| Crystal | System | Functional | Remark | Result |
|---|---|---|---|---|
| non-crystalline In-Zn oxide of metal composition In:Zn = 2:1 | In atom (bonded to 5 O; 3.92 Å from the defect) at interstitial H (charge -1; as H on metal; nearest metals In at 1.9 Å, In at 2.0 Å, In at 2.2 Å, In at 3.0 Å and Zn at 3.3 Å) | HSE06 on r2SCAN geometries | such values missed their lab check, which had only other elements; a learned potential made the glass; usually not the lowest form at this charge; includes a lasting rearrangement of the glass | ¹¹⁵In nuclear quadrupole coupling constant (C_Q) 193 MHz |
| non-crystalline In-Ga oxide of metal composition In:Ga = 3:1 | In atom (bonded to 5 O; 3.89 Å from the defect) at interstitial H (charge -1; as a hydroxyl; nearest metals Ga at 2.3 Å, In at 2.4 Å, Ga at 2.6 Å, In at 2.6 Å and In at 3.4 Å) | LAK on r2SCAN geometries | such values missed their lab check, which had only other elements; a learned potential made the glass; it may ionize in a larger cell; metals trap two of the electrons, and in HSE06 such forms are almost never as stable as charge +1 | ¹¹⁵In nuclear quadrupole coupling constant (C_Q) -108 MHz |
| amorphous In-Ga oxide (In:Ga = 2:1) | In atom (with a share of the trapped electrons; neighbours O at 2.05, 2.20, 2.28 and 2.52 Å; nearest metal In at 2.97 Å; 1.61 Å from the defect) at an O vacancy with one H 4.1 Å away (charge -1; as H on metal; the missing O was bonded to 1 In and 2 Ga; the metals nearest to the vacant site are In at 1.6 Å, In at 1.6 Å, In at 2.9 Å, In at 3.2 Å and Ga at 3.5 Å) | LAK on r2SCAN geometries | such values missed their lab check, which had only other elements; a learned potential made the glass; metals trap two of the electrons, and in HSE06 such forms are almost never as stable as charge +1 | ¹¹⁵In nuclear quadrupole coupling constant (C_Q) -426 MHz; η (EFG) 0.47 |
| a-In–Ga–Zn–O with cation ratio In:Ga:Zn = 3:2:1 | In atom (bonded to 6 O at 2.04 to 2.32 Å), quenched sample no. 8, free of defects | r2SCAN with semicore states | such values missed their lab check, which had only other elements; a learned potential made the glass | ¹¹⁵In nuclear quadrupole coupling constant (C_Q) -302 MHz |
| non-crystalline In-Zn oxide of metal composition In:Zn = 5:1 | In atom (bonded to 5 O; 2.82 Å from the defect) at an O vacancy with one H 2.8 Å away (charge -1; as H on metal; the missing O was bonded to 3 In; the metals nearest to the vacant site are In at 1.5 Å, In at 1.9 Å, In at 2.3 Å, In at 2.8 Å and In at 3.4 Å) | LAK on r2SCAN geometries | such values missed their lab check, which had only other elements; a learned potential made the glass; metals trap two of the electrons, and in HSE06 such forms are almost never as stable as charge +1 | ¹¹⁵In nuclear quadrupole coupling constant (C_Q) 226 MHz |